Within mBEEF, GaMn3Hf2 (R-3m, rhombohedral) is found to have a volume per atom of 14.0 Å³ per atom.
MgCuPtAl (F-43m) was studied in PBEsol, where its bulk modulus B0 equals 136 GPa.
Within LDA, ScLuSe2 (P4/mmm, tetragonal) is found to have a volume per atom of 20.0 Å³ per atom.
AgZn2BaGe (I4mm, tetragonal) (with the lattice vectors of BaMg2AgGe) was studied in PBEsol, where its ρλ along the c-axis equals 19.48 10⁻¹⁶ Ω m².